Simulation summary

Crystal & Symmetry & System & Functional & Remark & Result \\
\hline
orthorhombic Zr$_{5}$TiZn$_{6}$ & Cmmm & - & BEEF-vdW & - & electronic density of states near the Fermi level (within about 0.4 eV) 0.589 states/eV per atom \\
hexagonal Zr$_{3}$C$_{2}$Si & P6$_{3}$/mmc & Ga$_{\mathrm{Si}}$ center, site fraction 1/8 & GGA-PBEsol & - & electronic density of states near the Fermi level (within about 0.4 eV) 0.273 states/eV per atom \\
orthorhombic LaNi$_{2}$SbC & Cmcm & - & r2SCAN+rVV10 & - & electronic density of states near the Fermi level (within about 0.4 eV) 0.714 states/eV per atom \\
tetragonal TiPt$_{2}$Al & P4/mmm & - & SCAN+rVV10 & - & electronic density of states near the Fermi level (within about 0.4 eV) 0.698 states/eV per atom \\
trigonal TaMo$_{3}$Se$_{6}$Te$_{2}$ & P3m1 & Sb$_{\mathrm{Mo}}$ center (site 2 of 3), site fraction 1/9 & r²SCAN & - & electronic density of states near the Fermi level (within about 0.4 eV) 0.269 states/eV per atom; degree of spin polarisation around E$_{F}$ -2.56 %; largest on-site spin moment 0.359 μ_B \\
Ru3CuAl4 & Pmmm & - & r²SCAN & - & electronic density of states near the Fermi level (within about 0.4 eV) 0.276 states/eV per atom \\
D019 WIr$_{3}$ & - & Sb$_{\mathrm{W}}$ center, x_Sb = 25% & LDA & - & electronic density of states near the Fermi level (within about 0.4 eV) 0.558 states/eV per atom \\
MgCoGe & P4/nmm & Ir substituting for Co, 1 in 8 & HSE & - & electronic density of states near the Fermi level (within about 0.4 eV) 0.300 states/eV per atom \\
trigonal ordered Sr$_{0.75}$Ca$_{0.25}$Al$_{2}$ & P3m1 & Pb$_{\mathrm{Al}}$ center (site 1 of 4), site fraction 1/24 & TASK & - & electronic density of states near the Fermi level (within about 0.4 eV) 0.406 states/eV per atom \\
tetragonal MgLaYAg & P4mm & - & r²SCAN & - & electronic density of states near the Fermi level (within about 0.4 eV) 0.943 states/eV per atom \\
tetragonal Ni$_{5}$GaAs & P4/mmm & Co$_{\mathrm{As}}$ center, site fraction 1/4 & GGA-PBEsol & - & electronic density of states near the Fermi level (within about 0.4 eV) 0.877 states/eV per atom; degree of spin polarisation around E$_{F}$ -23.32 %; net spin magnetisation per cell 3.963 μ_B; largest on-site spin moment 1.979 μ_B \\
α-NbPd$_{3}$ & - & In$_{\mathrm{Nb}}$ center, site fraction 1/9 & rev-vdW-DF2 & - & electronic density of states near the Fermi level (within about 0.4 eV) 0.511 states/eV per atom \\
orthorhombic Hf$_{4}$SiC$_{2}$ & Cmcm & - & LDA & - & electronic density of states near the Fermi level (within about 0.4 eV) 0.419 states/eV per atom \\
Sc4Ni2GaGe4 & C2/m & - & GGA-PBEsol & - & electronic density of states near the Fermi level (within about 0.4 eV) 0.473 states/eV per atom; polycrystalline shear modulus in the Voigt-Reuss-Hill approximation 65.28 GPa; Young's modulus (Voigt–Reuss–Hill average) 164.2 GPa; VRH Poisson's ratio 0.258; longitudinal wave speed c$_{L}$ in a polycrystal 5.739 km s⁻¹; isotropic aggregate V$_{S}$ 3.279 km s⁻¹ \\
orthorhombic copper germanium selenide & - & Cd$_{\mathrm{Ge}}$ center, site fraction 1/5 & optB88-vdW & - & electronic density of states near the Fermi level (within about 0.4 eV) 0.321 states/eV per atom \\
hexagonal Co$_{3}$Zn & P-6m2 & Ni$_{\mathrm{Co}}$ center (next to 12 Co), x_Ni = 3.7% & r²SCAN & - & electronic density of states near the Fermi level (within about 0.4 eV) 0.743 states/eV per atom; degree of spin polarisation around E$_{F}$ -62.23 %; net spin magnetisation per cell 46.38 μ_B; largest on-site spin moment 1.938 μ_B \\
tetragonal SrAuZn$_{2}$Sn & I4mm & Vac$_{\mathrm{Sr}}^{0}$ center, periodic cell with 25 atoms & GGA-PBEsol & - & electronic density of states near the Fermi level (within about 0.4 eV) 0.408 states/eV per atom \\
hexagonal WAl$_{5}$ & P6$_{3}$22 & Hg$_{\mathrm{Al}}$ center (site 1 of 3), site fraction 1/30 & HSE & - & electronic density of states near the Fermi level (within about 0.4 eV) 0.151 states/eV per atom \\
tetragonal ordered W$_{0.75}$Mo$_{0.25}$ & P4/mmm & Mo$_{\mathrm{W}}^{0}$ center (next to 4 Mo and 4 W), periodic cell with 32 atoms & HSE & - & electronic density of states near the Fermi level (within about 0.4 eV) 0.353 states/eV per atom \\
trigonal RbNaHgF$_{6}$ & P312 & F$_{\mathrm{i}}^{0}$ center, periodic cell with 27 atoms & r2SCAN+D4 & doubtful: the average over energy may be far from the value at the Fermi level itself, and can even change the other way & electronic density of states near the Fermi level (within about 0.4 eV) 0.465 states/eV per atom \\
monoclinic La$_{6}$SbBi$_{5}$ & C2/m & Sn$_{\mathrm{Bi}}$ center (site 1 of 3), site fraction 1/15 & LDA & - & electronic density of states near the Fermi level (within about 0.4 eV) 0.301 states/eV per atom \\
tetragonal ScIr$_{2}$NiB & P4/mmm & Vac$_{\mathrm{B}}^{0}$ center, periodic cell with 30 atoms & HSE & - & electronic density of states near the Fermi level (within about 0.4 eV) 0.435 states/eV per atom \\
monoclinic Au$_{2}$Ag$_{8}$Zn & C2/m & - & LDA & - & electronic density of states near the Fermi level (within about 0.4 eV) 0.262 states/eV per atom \\
trigonal Hf$_{3}$SSe$_{3}$Te$_{2}$ & P3m1 & - & rVV10 & - & electronic density of states near the Fermi level (within about 0.4 eV) 0.220 states/eV per atom \\